First-principles data

Q: What does HSE06 on r²SCAN geometries give for an O atom (neighbours Zn at 1.97 Å (which has 4 O), In at 2.06 Å (4 O), In at 2.10 Å (5 O); 2.63 Å from the defect) at an O vacancy (charge +1; the missing O was bonded to 3 In; nearest metals In at 2.1 Å, In at 2.3 Å, In at 2.5 Å, Ga at 3.2 Å and Zn at 3.6 Å) in underdense amorphous InGaZnO4 of density 4.75 g/cm³ (remark: a learned potential made the glass; it may ionize in a larger cell; this form is never the stable one in HSE06)?
A: The net s spin on the atom (in its PAW sphere) is 0.014 electrons and the net p spin on the atom (in its PAW sphere) is 0.034 electrons.

Task: estimate the RPBE on rescaled rev-vdW-DF2 geometries result for Ti in place of one Si atom in the top plane of the Si/Ti-terminated Ti5Si3(0001) surface (remark: the same calculation in rev-vdW-DF2 missed its lab check on pure metals).
Answer: substitution energy (Ti taken from solid Ti, Si returned to solid Si) 2.62 eV and segregation energy (from the like site 5.1 Å deep, negative if this site is favored) -0.38 eV

Q: What does RPBE//rev-vdW-DF2 give for cyclo[CH(SiI)CHCHCHCH] adsorbed on Sc/Si-terminated ScSi(010) (axes c < a < b) (remark: the same calculation in rev-vdW-DF2 missed its lab check; some starts fell apart, so it may be short-lived)?
A: The formation energy (against HI(g), SiH4(g), CH4(g) and H2(g)) is 5.29 eV.

Q: What does HSE06 + Boltzmann transport with a constant relaxation time give for CsCl-type TiOs (r2SCAN structure) (remark: the same calculation in r2SCAN missed its lab check on Hall coefficients for a constant mean free path)?
A: The ordinary weak-field Hall coefficient at 295 K (negative if electron-like) is 9.54 ×10⁻¹⁰ m³/C.